{"compound": "Fm-3m CaSe(100)/Pnma GeSe(100) interface", "method": "r2SCAN+rVV10", "work of separation per unit area [J/m2]": 0.40, "smallest cross-interface atomic separation [Å]": 3.17, "interfacial dipole shift [eV]": -0.44}
{"compound": "P6_3/mcm Hf5Si3(10-10) contact to P4_12_12 MgAs4(100)", "method": "r2SCAN+rVV10 with HSE06 band edges", "remark": "this method failed a lab check: a barrier's change between two metals on one substrate", "Ec − EF at the interface [eV]": 1.03, "EF − Ev at the interface [eV]": 0.37}
{"compound": "Ru(10-11)/monolayer ZrSe3 contact", "method": "r2SCAN+rVV10", "remark": "the sheet didn't stay whole", "unrelaxed work of separation W_sep [J/m2]": 2.316, "vertical distance between the monolayer and the surface [Å]": 2.014, "WF of the contact [eV]": 5.082, "ΔE_vac on adding the sheet [eV]": -0.201}
{"compound": "P6_3/mmc Ti2AlN(0001) contact to Pmc2_1 AlInN2(100) [wurtzite (11-20)]", "method": "r2SCAN+rVV10 with HSE06 band edges", "remark": "this method failed a lab check: a barrier's change between two metals on one substrate", "Ec − EF at the interface [eV]": 0.22, "EF − Ev at the interface [eV]": 2.30}
{"compound": "TaV2 on Ge(111)", "method": "r2SCAN", "specific interfacial energy [J/m2]": 0.22}
{"compound": "a-Ga0.8Y0.2O1.5–GaN interface", "method": "dielectric-dependent PBE0", "remark": "a learned potential made the glass", "calculated energy gap of the insulator [eV]": 4.906}
{"compound": "SnS/In2Se3-down bilayer", "method": "HSE06 with r2SCAN's spin-orbit shift", "calculated band gap Eg of In2Se3-down [eV]": 1.504, "calculated band gap Eg of SnS [eV]": 2.126}
{"compound": "Hg0.25Zn0.75Te/GaSb on GaSb(110)", "method": "HSE06+SOC", "remark": "this method failed a lab check: barrier for electrons", "electron barrier from Hg0.25Zn0.75Te into GaSb [eV]": -0.176}
{"compound": "Pm-3m FeRh(110)/P6_3/m Si3N4(11-20) interface", "method": "r2SCAN+rVV10", "smallest cross-interface atomic separation [Å]": 1.72, "interfacial dipole shift [eV]": -3.63}
{"compound": "P2_1/m MoTe2(001)/Fm-3m MnS(100) interface", "method": "r2SCAN+rVV10", "smallest cross-interface atomic separation [Å]": 3.41, "interfacial dipole shift [eV]": -0.03}
{"compound": "Fd-3m C(100)/Fm-3m Rh(100) interface", "method": "r2SCAN+rVV10", "remark": "an idealized interface; this method failed its lab check", "inverse interfacial capacitance density including ionic relaxation [m²/F]": -3.2, "ΔEOT in the static (relaxed-ion) limit [Å]": -1.1}
{"compound": "Pt(111) on GeO2(0001) (quartz structure)", "method": "r2SCAN+rVV10 with HSE06 band edges", "Ec − EF at the interface [eV]": 1.22}